Computed values

Crystal  Space group  Functional  Result
ordered TiGe0.25Si1.75  I2_12_12_1, No. 24  r²SCAN  bulk modulus 146 GPa
YCoIn4Ga  P4/mmm, No. 123  r²SCAN  reflectance (450 nm) 63 %; reflectance (550 nm) 65 %; reflectance (633 nm) 61 %; reflectance (650 nm) 60 %
BiAsO4  Cmcm, No. 63  r²SCAN  distance to the next valence band 0.00 eV
Tl2Y2TiS6  C2/m, No. 12  r2SCAN+rVV10 shifted to the HSE06 gap  computed onset above band gap 0.24 eV; onset of direct absorption at 10 per μm 2.27 eV; direct absorption at 589 nm 5.1 per μm; efficiency of an ideal solar cell 0.5 μm thick by direct absorption 23.4 %
ThCr2Si2-type YIr2Si2  -  r²SCAN  absorption of a small sphere in water (400 to 700 nm) 18 μm²/μm³; absorption of a small sphere in water (700 to 1350 nm) 5.3 μm²/μm³
Mg3In3Sn2  Pmmm  r²SCAN  states at the Fermi level per eV per atom of its element (In 5s) 0.16; states at the Fermi level per eV per atom of its element (In 5p) 0.30; states at the Fermi level per eV per atom of its element (Sn 5s) 0.077; states at the Fermi level per eV per atom of its element (Sn 5p) 0.47
ZrCuGeP  P4/nmm, No. 129  r²SCAN  plasma frequency 2.99 eV; rms Fermi velocity 6.90 ×10⁵ m/s; resistivity times mean free path 39.7 ×10⁻¹⁶ Ω m²; lowest plasma frequency 1.88 eV; highest plasma frequency 3.42 eV; resistivity times mean free path along best axis 31.9 ×10⁻¹⁶ Ω m²
mawbyite (PbFe2(AsO4)2(OH)2)  -  r2SCAN+U  quadrupole coupling size (H) 0.244 MHz; highest NQR line (H) 0.186 MHz; field gradient Vzz (As) -7.31 ×10²¹ V/m²; field gradient's asymmetry (As) 0.80; quadrupole coupling size (As) 55.0 MHz; highest NQR line (As) 30.3 MHz
NOCl  P21/c  HSE  computed least direct gap 2.78 eV; computed band gap with spin-orbit coupling 2.75 eV
InSb  P4_2/mnm, No. 136  r2SCAN+rVV10  quadrupole coupling size (Sb) 7.80 MHz; highest NQR line (Sb) 2.33 MHz
Ba4RuRe2O12  R-3m, No. 166  r²SCAN  quadrupole coupling size (Re) 104 MHz; highest NQR line (Re) 31.3 MHz
MgIr2Ge2  P4/nmm, No. 129  r²SCAN  plasma frequency 4.36 eV; rms Fermi velocity 6.33 ×10⁵ m/s; resistivity times mean free path 18.0 ×10⁻¹⁶ Ω m²; lowest plasma frequency 3.18 eV; highest plasma frequency 4.84 eV; resistivity times mean free path along best axis 14.7 ×10⁻¹⁶ Ω m²
La2S6O21  P-1, No. 2  HSE  computed band gap 7.33 eV
KBa4Sb3O12  Im-3m, No. 229  r2SCAN shifted to the HSE06 gap  onset of direct absorption at 10 per μm 5.20 eV; direct absorption at 589 nm 0.00 per μm; efficiency of an ideal solar cell 0.5 μm thick by direct absorption 0.0 %
SrBiRuO6  P-31c, No. 163  r²SCAN  mean Bader basin volume (Sr) 17.9 Å³; mean Bader basin volume (Bi) 13.4 Å³; mean Bader basin volume (Ru) 9.8 Å³; mean Bader basin volume (O) 15.5 Å³
La2PdIn3  Pmm2  r²SCAN  unscreened plasma energy of free electrons 3.43 eV; least unscreened plasma energy over polarisations 1.92 eV; lowest plasmon 11.55 eV; plasmonic quality −ε1/ε2 at 633 nm 0.00; sunlight absorbed by an opaque piece 45 %; daylight through a 10 nm film 28 %
Cs2ZnCoO4  Fddd  r2SCAN+U  mean field temperature 70 K; Curie Weiss temperature -74 K
TlFeMo2O8  Pnma, No. 62  r2SCAN+U  bulk modulus 28 GPa
MgCu  R-3m, No. 166  r²SCAN  permittivity at 633 nm (ε1) -17; permittivity at 633 nm (ε2) 13
YAg3P2S8  C2/c, No. 15  r²SCAN  gap slope with pressure -12.8 meV/GPa; computed gap slope with log volume 0.50 eV; computed least direct gap slope with log volume 0.59 eV; hydrostatic bulk modulus 39.3 GPa
Sr3RhZn  Pmmn  r²SCAN  resistivity times mean free path along worst axis 36.3 ×10⁻¹⁶ Ω m²
Ag2ZnAl  Imm2, No. 44  r²SCAN  interband ε2 (3 eV) 15; interband ε2 (5 eV) 2.6
CaHgGa2Cl8  R-3, No. 148  r2SCAN+rVV10  field gradient Vzz (Ca) -0.061 ×10²¹ V/m²; field gradient's asymmetry (Ca) 0.00; quadrupole coupling size (Ca) 0.060 MHz; highest NQR line (Ca) 0.013 MHz; field gradient Vzz (Ga) -6.38 ×10²¹ V/m²; field gradient's asymmetry (Ga) 0.00
RhIrAsO6  P-31c, No. 163  r²SCAN  resistivity times mean free path along worst axis 57.3 ×10⁻¹⁶ Ω m²; spin polarisation of current -84 %